First-principles data

When antimony substituted for silicon at the (111) twin boundary in MnP-structured NiSi (substituting on the most open Si site, one solute atom per 1.14 nm²) is calculated with r²SCAN (remark: not checked against measurements), the segregation energy from a substitutional site in bulk NiSi (negative if bound) is -0.40 eV.